## Al1 Ca2 Sr1 (P4mm)
DFT-r2SCAN results
formation energy: -0.09 eV/atom

## P2 Y1 Zr1 (P4/mmm)
OFR2 results
formation energy: -1.58 eV/atom

## ZrMoTe4 (Pmmn)
DFT (LDA) results
remark: doubtful: it includes the strain energy of another functional's geometry
formation energy: -0.46 eV/atom

## AgBO2 (I-42d)
r²SCAN+rVV10 results
formation energy: -1.63 eV/atom

## Ba1 Ga1 Sb1 (P3m1)
DFT-PBEsol results
formation energy: -0.72 eV/atom

## Ag3 Sn4 (R-3m)
SevenNet-l3i5 (machine-learned potential) results
formation energy: 0.02 eV/atom

## B2 Ni1 Re1 (Amm2)
DFT-r2SCAN results
formation energy: -0.21 eV/atom

## ordered Ba2BO3Br0.5Cl0.5 (P3m1)
DFT-HSE06 results
remark: doubtful: it includes the strain energy of another functional's geometry
formation energy: -2.87 eV/atom